1. gas-phase dissociation PH2(NHtBu)⁺ → PH2⁺ + NHtBu: ωB97M-V//ωB97X-D3(BJ) (remark: not checked against measurements) ΔE_diss(0 K) 4.87 eV
2. gas-phase dissociation Nb(O)Me⁺ → NbMe⁺ + O: ωB97M-V//ωB97X-D3(BJ) (remark: not checked against measurements; unsure, as CCSD(T) disagrees) ΔE_diss(0 K) 6.84 eV
3. the gas-phase dissociation PH(CF3)⁺ (rearranged) → P(CF3)⁺ (rearranged) + H: ωB97M-V//ωB97X-D3(BJ) (remark: not checked against measurements) ΔE_diss(0 K) 3.05 eV
4. gas-phase dissociation Ru(acac)2(CO)⁻ → Ru(acac)(CO) + acac⁻, acac: acetylacetonato: ωB97M-V//ωB97X-D3(BJ) (remark: not checked against measurements) ΔE_diss(0 K) 2.06 eV
5. gas-phase dissociation MgH(NEtMe)⁺ → MgH⁺ + NEtMe: ωB97M-V//ωB97X-D3(BJ) (remark: not checked against measurements) ΔE_diss(0 K) 2.70 eV
6. the gas-phase dissociation MnI(CO)5⁺ → MnI(CO)4 + CO⁺: ωB97M-V//ωB97X-D3(BJ) (remark: not checked against measurements; the double hybrid and the other functionals disagree) ΔE_diss(0 K) 7.27 eV
7. gas-phase dissociation AlMe(OH)⁺ → Al(OH)⁺ + CH3: ωB97M-V//ωB97X-D3(BJ) (remark: not checked against measurements) ΔE_diss(0 K) 3.88 eV
8. gas-phase dissociation HfF3(NH3)⁻ → HfF2(NH3)⁻ (as loosely held pieces) + F: ωB97M-V//ωB97X-D3(BJ) (remark: not checked against measurements) ΔE_diss(0 K) 7.13 eV
9. gas-phase dissociation SnMe3(SiMe3)⁻ → SnMe2(SiMe3)⁻ + CH3: ωB97M-V//ωB97X-D3(BJ) (remark: not checked against measurements; the ion is at best metastable) ΔE_diss(0 K) 0.64 eV
10. gas-phase dissociation BH(OMe)2⁺ → BH(OMe)⁺ + OCH3: ωB97M-V//ωB97X-D3(BJ) (remark: not checked against measurements) ΔE_diss(0 K) 1.81 eV
11. removal of one neutral oxygen atom from gaseous SeOBr⁻ to leave SeBr⁻: ωB97M-V//ωB97X-D3(BJ) (remark: not checked against measurements; a ground state's spin is unsure) ΔE_diss(0 K) 3.60 eV
12. [Fe(O2CH)]⁻ → O2CH + Fe⁻ (gas phase): ωB97M-V//ωB97X-D3(BJ) (remark: not checked against measurements; unsure, as CCSD(T) disagrees) ΔE_diss(0 K) 4.65 eV
13. gas-phase dissociation GaH2(NHMe)⁺ → GaH2⁺ + NHMe: ωB97M-V//ωB97X-D3(BJ) (remark: not checked against measurements) ΔE_diss(0 K) 2.24 eV
14. gas-phase dissociation Si(NH2)(NMe2)⁺ → Si(NH2) + NMe2⁺: ωB97M-V//ωB97X-D3(BJ) (remark: not checked against measurements; a ground state's spin is unsure; the ion is taken intact, though it has a lower isomer) ΔE_diss(0 K) 4.63 eV
15. Mo(OH)2⁻(g) → Mo(OH)⁻(g) + OH(g): ωB97M-V//ωB97X-D3(BJ) (remark: not checked against measurements) ΔE_diss(0 K) 4.37 eV
16. removal of one neutral fluorine atom from gaseous TiF(OH)⁻ to leave Ti(OH)⁻: ωB97M-V//ωB97X-D3(BJ) (remark: not checked against measurements) ΔE_diss(0 K) 6.53 eV